Computed values

- Sc<sub>3</sub>GaO, (110)-oriented film, about 13 Å thick (on the ordered crystal's own axes), with In for the outermost Sc: DFT (PBEsol) average DOS within approximately ±0.2 eV of the Fermi level 0.576 states/eV per atom
- MnPd<sub>4</sub> [I4/m], (110) surface, 4.3 Å film: r²SCAN+SOC (remark: not the ground state) average DOS within approximately ±0.2 eV of the Fermi level 1.078 states/eV per atom, maximum spin magnetic moment on a single atom 4.227 Bohr magnetons, largest orbital moment magnitude on any atom 0.015 Bohr magnetons
- IrRhZnAl [F-43m], (110) surface, 6.3 Å film: r²SCAN+SOC (remark: doubtful) average DOS within approximately ±0.2 eV of the Fermi level 0.542 states/eV per atom
- Fe<sub>2</sub>Co [Fmmm], (001) surface, 11.9 Å film: DFT-LDA average DOS within approximately ±0.2 eV of the Fermi level 0.776 states/eV per atom, spin polarisation in the vicinity of the Fermi level -56.53 %, maximum spin magnetic moment on a single atom 2.762 Bohr magnetons
- MgLaPd<sub>2</sub>Al [P4/nmm], (100) surface, 6.4 Å film: WC average DOS within approximately ±0.2 eV of the Fermi level 0.660 states/eV per atom
- MgCeCu2 [P63/mmc]: HLE17 average DOS within approximately ±0.2 eV of the Fermi level 3.264 states/eV per atom
- Sc<sub>3</sub>Ru<sub>2</sub>PdIn<sub>3</sub> [P-62m], (10-10) surface, 19.8 Å film: r2SCAN meta-GGA average DOS within approximately ±0.2 eV of the Fermi level 0.683 states/eV per atom
- ZrCuGeAs [P4/nmm], (100) surface, 5.5 Å film: r²SCAN+SOC average DOS within approximately ±0.2 eV of the Fermi level 0.683 states/eV per atom
- Ca<sub>2</sub>ScCu<sub>9</sub> [C2/m], (100) surface, 4.1 Å film: r2SCAN meta-GGA (remark: doubtful) average DOS within approximately ±0.2 eV of the Fermi level 0.569 states/eV per atom
- LaPtAuSi<sub>2</sub> [P4/nmm], (100) surface, 6.5 Å film: SCAN+rVV10 average DOS within approximately ±0.2 eV of the Fermi level 0.489 states/eV per atom
- La<sub>2</sub>Pt<sub>3</sub>PdSn<sub>2</sub> [P3m1], (11-20) surface, 6.9 Å film: HSE06 hybrid DFT average DOS within approximately ±0.2 eV of the Fermi level 0.436 states/eV per atom
- Zr<sub>2</sub>O [P-3m1], (11-20) surface, 4.9 Å film: HSE06 hybrid DFT average DOS within approximately ±0.2 eV of the Fermi level 0.641 states/eV per atom
- WRuCu<sub>2</sub>Al<sub>6</sub> [Amm2]: r2SCAN meta-GGA average DOS within approximately ±0.2 eV of the Fermi level 0.416 states/eV per atom
- Sc<sub>4</sub>TiSb<sub>5</sub>, (001)-oriented film, about 14 Å thick ({100} on the underlying cubic axes): HSE06 hybrid DFT average DOS within approximately ±0.2 eV of the Fermi level 0.217 states/eV per atom
- Pd<sub>7</sub>Al<sub>3</sub> [C2/m], (110) surface, 15.4 Å film: DFT (PBEsol) average DOS within approximately ±0.2 eV of the Fermi level 0.353 states/eV per atom
- Cu<sub>3</sub>Sn [P6<sub>3</sub>/mmc], (10-10) surface, 4.8 Å film: HISS (remark: doubtful) average DOS within approximately ±0.2 eV of the Fermi level 0.293 states/eV per atom
- YPd2Si2 [I4/mmm], (100) surface, 12.3 Å film: r2SCAN meta-GGA average DOS within approximately ±0.2 eV of the Fermi level 0.589 states/eV per atom
- LaRu2SiAs [I4mm], (100) surface, 6.3 Å film: HSE06 hybrid DFT average DOS within approximately ±0.2 eV of the Fermi level 0.502 states/eV per atom
- Fe3Co4 [I4/mmm], (001) surface, 9.8 Å film: r2SCAN meta-GGA average DOS within approximately ±0.2 eV of the Fermi level 0.427 states/eV per atom, spin polarisation in the vicinity of the Fermi level -33.35 %, maximum spin magnetic moment on a single atom 2.896 Bohr magnetons
- VPd [Pnma], (100) surface, 4.6 Å film: vdW-DF3-opt2 average DOS within approximately ±0.2 eV of the Fermi level 0.989 states/eV per atom
- AuSn3Sb [P21/c], (001) surface, 12.0 Å film: r2SCAN meta-GGA average DOS within approximately ±0.2 eV of the Fermi level 0.407 states/eV per atom
- Sc<sub>4</sub>ZrRu<sub>5</sub> [P4/mmm], (110) surface, 6.8 Å film: HISS average DOS within approximately ±0.2 eV of the Fermi level 0.661 states/eV per atom
- W4Mo3 [R3m], (11-20) surface, 4.4 Å film: HSE06 hybrid DFT average DOS within approximately ±0.2 eV of the Fermi level 0.668 states/eV per atom
- Zr<sub>3</sub>N<sub>2</sub> [R3m], (11-20) surface, 6.4 Å film: r2SCAN meta-GGA average DOS within approximately ±0.2 eV of the Fermi level 0.758 states/eV per atom
- Pd2In [Pnma], (001) surface, 4.1 Å film: HSE12s average DOS within approximately ±0.2 eV of the Fermi level 0.360 states/eV per atom
- La<sub>6</sub>Ag<sub>5</sub>Al [Cmmm], (010) surface, 8.0 Å film: optPBE-vdW average DOS within approximately ±0.2 eV of the Fermi level 1.095 states/eV per atom
- CoAg3Cu2 [C2/m], (100) surface, 12.3 Å film: r2SCAN meta-GGA (remark: doubtful) average DOS within approximately ±0.2 eV of the Fermi level 0.357 states/eV per atom, spin polarisation in the vicinity of the Fermi level -25.02 %
- U<sub>2</sub>Ni<sub>3</sub>Al [P6<sub>3</sub>/mmc], (10-10) surface, 13.4 Å film: DFT (PBEsol) average DOS within approximately ±0.2 eV of the Fermi level 1.891 states/eV per atom, spin polarisation in the vicinity of the Fermi level 28.25 %, maximum spin magnetic moment on a single atom 1.214 Bohr magnetons
- TaWGe2Si2 [P4/mmm]: optPBE-vdW average DOS within approximately ±0.2 eV of the Fermi level 0.248 states/eV per atom
- IrRhCoAl3 [P4mm], (110) surface, 6.2 Å film: DFT (PBEsol) average DOS within approximately ±0.2 eV of the Fermi level 0.612 states/eV per atom, spin polarisation in the vicinity of the Fermi level -12.84 %, maximum spin magnetic moment on a single atom 0.320 Bohr magnetons
- Ir<sub>5</sub>RhAl<sub>6</sub> [Cmmm], (010) surface, 6.3 Å film: BLYP (remark: doubtful) average DOS within approximately ±0.2 eV of the Fermi level 0.449 states/eV per atom
- Zr<sub>5</sub>NO<sub>2</sub> [C2/c], (110) surface, 9.8 Å film: MVS average DOS within approximately ±0.2 eV of the Fermi level 0.569 states/eV per atom